Calculated properties

a bilayer of α-In2Se3-type Ga2S3 (fourfold side up) on α-In2Se3-type Ga2S3 (fourfold side down) in AbBcA BcAaB stacking (sites lettered from the bottom, anions in capitals) was studied in HSE06 on r2SCAN+rVV10 geometries (remark: not checked against measurements), where its VB maximum at 0.31 of the Γ-to-M segment (upper vacuum level set to zero) equals -5.822 eV, its layer 1 contribution to the VBM (layers counted from the bottom) equals 50 %, its layer 2 contribution to the VBM (layers counted from the bottom) equals 50 %, its conduction band edge at a fraction 0.92 of the Γ→M path, referenced to the vacuum level above the slab equals -3.127 eV, its contribution of layer 1 from the bottom to the conduction band minimum equals 50 % and its contribution of layer 2 from the bottom to the conduction band minimum equals 50 %. a parallel bilayer of WSe2 in AbA BcB stacking (at -2% biaxial strain, sites lettered from the bottom, anions in capitals) was studied in HSE06 on r2SCAN+rVV10 geometries (remark: not checked against measurements), where its vacuum-aligned VBM at K (upper-side vacuum) equals -5.411 eV, its layer 1 contribution to the VBM (layers counted from the bottom) equals 0.00 %, its layer 2 contribution to the VBM (layers counted from the bottom) equals 100 %, its CBM energy at 0.55 of the distance from Γ to K, referenced to the top-surface vacuum level equals -3.508 eV, its contribution of layer 1 from the bottom to the conduction band minimum equals 56 % and its contribution of layer 2 from the bottom to the conduction band minimum equals 44 %. monolayer NbOBr₂ (NbOI₂ type) (at -2% strain along the metal-oxygen chain axis with the other axis held, relaxed from a polar start) was studied in r2SCAN+rVV10 (remark: not checked against measurements; it has no polar well), where its valence band maximum relative to the vacuum above (at X) equals -6.004 eV and its conduction band minimum at Y relative to the top vacuum level equals -4.957 eV. a 5-layer stack of WS2 in AbA BaB AcA CaC AcA stacking (sites lettered from the bottom, anions in capitals) was studied in r2SCAN+rVV10 (remark: not checked against measurements), where its energy of the valence band top at the Gamma point measured from the vacuum level above equals -5.342 eV, its layer 1 contribution to the VBM (layers counted from the bottom) equals 3 %, its layer 2 contribution to the VBM (layers counted from the bottom) equals 20 %, its layer 3 contribution to the VBM (layers counted from the bottom) equals 39 %, its layer 4 contribution to the VBM (layers counted from the bottom) equals 31 % and its layer 5 contribution to the VBM (layers counted from the bottom) equals 7 %. a parallel bilayer of CdI2-type PbCl2 on InSe in AbbA CaB stacking (sites lettered from the bottom, anions in capitals, strained to a common lattice) was studied in optB86b-vdW (remark: not checked against measurements), where its E_VBM − E_vac (top side) equals -5.998 eV and its conduction band minimum relative to the top vacuum level equals -4.706 eV. a bilayer of GaSe-type In2SSe (Se-In-In-S from the bottom) on InSe in AbbA CbbC stacking (sites lettered from the bottom, anions in capitals, strained to a common lattice) was studied in rev-vdW-DF2 (remark: not checked against measurements), where its E_VBM − E_vac (top side) equals -6.098 eV and its conduction band minimum relative to the top vacuum level equals -5.123 eV. a 4-layer stack of GaS in AbbA BccB AbbA BccB stacking (sites lettered from the bottom, anions in capitals) was studied in r2SCAN+rVV10 (remark: not checked against measurements), where its E_VBM − E_vac (top-side vacuum, k at 0.03 of Γ→K) equals -5.969 eV, its layer 1 contribution to the VBM (layers counted from the bottom) equals 13 %, its layer 2 contribution to the VBM (layers counted from the bottom) equals 37 %, its layer 3 contribution to the VBM (layers counted from the bottom) equals 37 %, its layer 4 contribution to the VBM (layers counted from the bottom) equals 14 % and its CB edge position (M point) vs. top vacuum level equals -3.876 eV. single-layer GaSe stacked on polar single-layer Ga₂Se₃ with the α-In₂Se₃ structure (1×1 on 1×1 cells, the polar layer strained to fit, the polar layer's dipole away from GaSe, which lies on its sixfold side) was studied in rev-vdW-DF2 with spin-orbit coupling (remark: not checked against measurements), where its E_VBM − E_vac (top-side vacuum, k at 0.21 of Γ→K) equals -5.799 eV, its layer 1 contribution to the VBM (layers counted from the bottom) equals 26 %, its layer 2 contribution to the VBM (layers counted from the bottom) equals 74 %, its conduction band edge at Γ with respect to the vacuum level above the slab equals -5.008 eV, its contribution of layer 1 from the bottom to the conduction band minimum equals 87 % and its contribution of layer 2 from the bottom to the conduction band minimum equals 13 %.